Calculated properties

At the r²SCAN level, rhombohedral Y2MnSeS3 (No. 166) shows a largest spin moment on one atom of 4.374 μB. At the HSE level, the (100) surface of monoclinic Zn6S5Te (No. 5) (11.6 Å film) shows a theoretical smallest direct gap of 2.918 eV. According to r²SCAN, the (110) surface of TaIrSi (Pnma) (8.1 Å film) has a density of states within about 0.2 eV of the Fermi level of 0.557 states/eV per atom. At the GGA-PBEsol level, the (11-20) surface of Cd3ZnS2Te2 (P3m1) (8.5 Å film) shows an ionization energy of 5.6 eV.